Computed values

Crystal & Space group & Case & Functional & Shear modulus of elasticity [GPa] & Young modulus [GPa] \\
\hline
Zr$_2$Cd & I4/mmm & - & r2SCAN meta-GGA & 33 & 88 \\
Mn4FeAl5 & P4/mmm & - & r2SCAN meta-GGA & 73 & 178 \\
Sc$_3$HgN & Pm-3m & - & r2SCAN+rVV10 & 97 & 231 \\
Y$_7$Pd$_2$Te$_2$ & Imm2 & - & r2SCAN+rVV10 & 29 & 76 \\
Sr$_7$NiRu$_8$F$_{48}$ & P1 & - & r2SCAN meta-GGA & 12 & 32 \\
CeMnSi$_2$ & Cmcm & - & r2SCAN meta-GGA & 65 & 155 \\
Ti$_2$CrRh & P4/mmm & no spin & r2SCAN meta-GGA & 78.5 & 208 \\
LaRh$_3$Si$_2$ & Imma & - & r2SCAN meta-GGA & 94 & 239 \\
Mg16Hf7MoO32 & C2/m & - & r2SCAN meta-GGA & 64 & 166 \\
LiTi$_4$O$_8$ & Cm & - & r2SCAN meta-GGA & 67 & 180 \\
SrLu$_2$O$_4$ & Pnma & - & r2SCAN meta-GGA & 78 & 196 \\
ilmenite-type ZnTiO3 & R-3 & - & r2SCAN+U & 62 & 168 \\